- Sb₄N₆Se [Pnnm]: r²SCAN formation energy per atom 0.9 eV/atom